Calculated properties

harmonic transition-state theory on optB88-vdW//rev-vdW-DF2 predicts that the Pt(CH3)(CO)* → Pt(CH3)* + CO* reaction on silicon-terminated PtSi(011) (axes b < a < c) (remark: the same calculation in rev-vdW-DF2 missed its lab check on barriers) has a log10 of the site-normalized backward rate constant in s⁻¹ at unit coverages, 300 °C of 10.0.